{"formula": "otherwise clean Si(001)-2×1, with one C atom just under the site", "case": "reaction H* + H* → H2(g) (recombinative desorption) at the two atoms of one dimer (Si-H and Si-H), 2.36 nm² cell", "xc": "rev-vdW-DF2//r2SCAN+rVV10", "remark": "r2SCAN+rVV10 missed its lab check on barriers; a lower path may exist", "activation energy Ea [eV]": 2.47, "reverse barrier height with respect to the products in their adsorbed state [eV]": 0.55}
{"formula": "a free-standing (010) film of 8 cation layers cut from polar orthorhombic (Pca21) Hf0.5Zr0.5O2", "case": "polar axis c, Hf and Zr in alternate planes, with 2 H2O taken up on each face per 27 Å² cell", "xc": "HSE06 on r2SCAN+rVV10 geometries", "remark": "not checked against measurements; sensitive to the arrangement of H; the k-mesh can miss a band edge", "VBM depth below the mean vacuum level of the two faces [eV]": 7.80, "electron affinity χ (two-surface average) [eV]": 2.07, "computed band-gap energy (counting any surface states) [eV]": 5.7}